Mn4P3 [C2/m], at 9 GPa / r2SCAN / first-shell Mn bond distance (max.): 2.531 Å / volumetric change: -10.21 %
Mn3Co4Al [Cmmm], +0.75% biaxial strain in the (001) plane / PBEsol / first-shell Mn bond distance (max.): 2.438 Å / ε_zz (z normal to the (001) plane): -0.772 %
NaMnO2 [P2/c], -1.5% uniaxial strain along [001] / PBEsol / first-shell Mn bond distance (max.): 1.921 Å / average lateral strain: 0.338 %
Fe3Mn [Pmma, no. 51], uniaxial [100] strain of +4.5% / PBEsol / first-shell Mn bond distance (max.): 2.845 Å / average lateral strain: -1.130 %